DFT results

rev-vdW-DF2 predicts that Ga2FeS4 in P-3m1 has a formation energy from the elements of -0.63 eV atom⁻¹. When HgPd (P4/mmm) is measured, the formation enthalpy is -11.3 kcal/mol, or -0.245 eV/atom. DFT-PBEsol predicts that potarite (HgPd) in P4/mmm (remark: doubtful: it includes the strain energy of another functional's geometry) has a formation energy from the elements of -0.25 eV atom⁻¹. DFT-PBE gives Mo6C5 in C2/m a formation energy from the elements of -0.02 eV atom⁻¹. Measurements on GaAs (F-43m) find a formation enthalpy of -17 kcal/mol (298 K). PET-MAD-S 1.6 (machine-learned potential) predicts that wurtzite GaAs in P63mc has a formation energy from the elements of -0.43 eV atom⁻¹. PET-OMAD-S (machine-learned potential) predicts that Al4MoTi in C2/m has a formation energy from the elements of -0.32 eV atom⁻¹. DFT (LDA) predicts that ordered GaSb0.75P0.25 in P-43m has a formation energy from the elements of -0.17 eV atom⁻¹. PET-OMat-S (machine-learned potential) gives InGaAsSb in P3m1 a formation energy from the elements of -0.19 eV atom⁻¹. PBE+D3 predicts that Bi3SbS3Te3 in Cm has a formation energy from the elements of -0.26 eV atom⁻¹. When TiN (Fm-3m) is measured, the formation enthalpy is -336.4 kJ/mol, or -1.743 eV/atom (cubic, 298 K). DFT-PBE gives rock-salt TiN in Fm-3m a formation energy from the elements of -1.74 eV atom⁻¹. DFT-r2SCAN gives Sn4NiCo2Au in P2/m (remark: doubtful: it includes the strain energy of another functional's geometry) a formation energy from the elements of -0.04 eV atom⁻¹. WC gives Os2LaSi2 in I4/mmm (remark: doubtful: it includes the strain energy of another functional's geometry) a formation energy from the elements of -0.68 eV atom⁻¹. SCAN predicts that ZrHf2TiO8 in P-1 (remark: doubtful: it includes the strain energy of another functional's geometry) has a formation energy from the elements of -3.71 eV atom⁻¹. MACE-MPA-0+D3(BJ) (machine-learned potential) predicts that LuAl2GaO6 in Cm has a formation energy from the elements of -3.06 eV atom⁻¹. DFT-PBE gives Pd6Si2Ge in P-6 a formation energy from the elements of -0.64 eV atom⁻¹. MACE-MPA-0 (machine-learned potential) gives MgHfZrO5 in Amm2 a formation energy from the elements of -3.40 eV atom⁻¹. DFT-PBE predicts that SiGe2N4 in I-42d has a formation energy from the elements of -0.32 eV atom⁻¹.